Within r2SCAN, the (110) surface of LaCu3Ru4O12 (Im-3) (ending in 2 O over O) is found to have a surface energy γ̄ (mean of top and bottom surfaces) of 1.55 J/m2 and an azimuthally averaged mean surface stress (tensile > 0) of 1.3 N/m. Te on In's site in In2Te2Se (Cc) (site 4a at 0.05 0.26 0.51) was studied in r2SCAN+rVV10 with HSE06 band edges, where its photoluminescence linewidth at 300 K for recombination of a conduction-band electron with the defect in charge state 0 equals 0.34 eV. The Zn–La complex (ZnAl–LaAl) in alpha-aluminum(III) oxide was studied in HSE06, where its binding energy for (La$_{Al}$–Zn$_{Al}$)$^{+}$ from La$_{Al}^{+}$ + Zn$_{Al}^{0}$ (energy released on pairing) equals 0.66 eV, its binding energy for (La$_{Al}$–Zn$_{Al}$)$^{0}$ from La$_{Al}^{0}$ + Zn$_{Al}^{0}$ (energy released on pairing) equals 0.75 eV and its binding energy for (La$_{Al}$–Zn$_{Al}$)$^{-}$ from La$_{Al}^{0}$ + Zn$_{Al}^{-}$ (energy released on pairing) equals 0.11 eV. Al replacing Ti (AlTi) in baddeleyite-type titanium(IV) oxide (P2$_1$/c) was studied in r2SCAN with HSE06 band edges, where its no. of unpaired electrons for defect charge +1 equals 0.00, its no. of unpaired electrons for defect charge 0 equals 1 and its no. of unpaired electrons for defect charge -1 equals 0.00. Within r2SCAN with HSE06 band edges, Se replacing P (SeP) in alpha-iron tetraphosphide (Wyckoff position 4e (0.07, 0.72, 0.86), at the chemical potential limit most favorable to the defect) (remark: further charges may be stable) is found to have an E$_{form}$ at the VBM (q = +1) of -0.19 eV and an E$_{form}$ at the VBM (q = 0) of 1.73 eV. Si on Ga's site in ZnGa4As4S (R3m) (site 3a at 0 0 0.6) was studied in HSE06, where its (+/0) level relative to the valence band maximum equals 1.42 eV and its (+/0) level's depth below the conduction band minimum equals 0.00 eV. a (001)-oriented orthorhombic SnLa$_2$O$_2$S$_3$ surface (Pnma) (outermost layer a half-occupied layer of La$_4$S$_6$, subsurface Sn, from the bulk band edges) was studied in HSE06, where its CBM depth below vacuum equals 2.56 eV. Li replacing Mg (LiMg) in cubic perovskite potassium trifluoromagnesate was studied in HSE06 (remark: further charges may be stable), where its (0/-) level relative to the valence band maximum equals 0.78 eV and its (0/-) level's depth below the conduction band minimum equals 8.82 eV. Within r2SCAN, orthorhombic Ni$_4$Sr$_3$Li$_3$N$_4$ (Immm) is found to have an E$_f$ of -0.57 eV per atom. The Lu–Ca complex (LuHf–CaHf) in monoclinic hafnium(IV) oxide was studied in PBE0 (remark: the host may rearrange around Ca_Hf–Lu_Hf(0); the host may rearrange around Ca_Hf–Lu_Hf(-1)), where its (0/-) level relative to the valence band maximum equals 1.22 eV. Within r2SCAN with HSE06 band edges, Li replacing Cd (LiCd) in tetragonal ordered Mg$_{0.5}$Cd$_{0.5}$SiP$_2$ (I-4) (growth conditions giving the lowest defect formation energy) (remark: further charges may be stable) is found to have a formation energy with the Fermi level at midgap of 0.44 eV. A Sb-on-Sc antisite (SbSc) in monoclinic ScSbSe$_3$ (P2$_1$/m) (growth conditions giving the lowest defect formation energy) was studied in r2SCAN+rVV10 with HSE06 band edges (remark: further charges may be stable), where its formation energy with the Fermi level at midgap equals 0.03 eV.